Compound, System, Functional, Remark, Result
fluorinated (1̄11)-oriented slab of monoclinic HfO₂ with 18.3 × 10¹⁴ fluorine atoms per cm², "etch step *HfF4 + *O + HF(g) + HF(g) → *HfF4-F + *O-H + HF(g) (HF splitting its H-F bond over HfF4 and O, with a second HF as the proton's relay), Hf site with initial d(Hf–O) = 1.96, 1.98, 2.22 Å and d(Hf–F) = 2.01, 2.05, 2.14, 2.34 Å, 1.31 nm² supercell", r2SCAN+rVV10, "the surface is metastable, as it has a lower form", Bader charge of the reacting Hf atom in the activated complex 2.84 e; Bader charge of the reacting O atom in the activated complex -1.34 e
α-cristobalite SiO2(101) with 4.9 single silanols per nm², "reaction O-Hf(OEt)3* → O-HfH(OEt)2* + MeCH=O (β-hydride elimination; following O-H* + Hf(OEt)4 → O-Hf(OEt)3* + EtOH; the grafted Hf is bonded to one O and one OH of the surface), 1.63 nm² cell", r2SCAN+rVV10, the saddle may be that of another motion, net charge of the reacting Hf atom from Bader analysis of the transition state 2.63 e; net charge of the reacting C atom from Bader analysis of the transition state 1.00 e; net charge of the reacting O atom from Bader analysis of the transition state -1.24 e; net charge of the reacting H atom from Bader analysis of the transition state -0.59 e